amorphous mixed oxide of indium, gallium and zinc in the atomic proportions 10:1:1, In atom (neighbours O at 2.05, 2.06, 2.11, 2.15 and 2.30 Å; nearest metal In at 3.30 Å; 3.4 Å from the defect) at interstitial H (charge +1; as a hydroxyl; nearest metals Ga at 2.4 Å, In at 2.6 Å, In at 2.8 Å, In at 2.9 Å and Zn at 3.2 Å) | LAK on r2SCAN geometries (remark: such values missed their lab check, which had only other elements; a learned potential made the glass; includes a lasting rearrangement of the glass; the sign means little, as η is near 1) | quadrupole coupling C_Q of ¹¹⁵In 241 MHz | field-gradient asymmetry η 0.99
restructured C54 TiSi<sub>2</sub>(001) with 0.6 F nm⁻² adsorbed on the initially bare surface, removal of one surface atom as Ti(g), surface unit cell of 1.57 nm² | r2SCAN+rVV10 (remark: not checked against measurements; a rebuilt layer, which a real surface needn't reach; an upper bound) | removal energy (at the easiest site found, with any ligands taken from the surface) 6.91 eV